Calculated properties

Ni₄Al₁₁ in P1̄
functional: r²SCAN
absorption cross section per particle volume (C_abs/V) for a small sphere immersed in water, 400 to 700 nm: 12 μm²/μm³
absorption cross section per particle volume (C_abs/V) for a small sphere immersed in water, 700 to 1350 nm: 3.1 μm²/μm³

Ni₅InGa₂ in I4/mmm
functional: r²SCAN
absorption cross section per particle volume (C_abs/V) for a small sphere immersed in water, 400 to 700 nm: 24 μm²/μm³
absorption cross section per particle volume (C_abs/V) for a small sphere immersed in water, 700 to 1350 nm: 5.5 μm²/μm³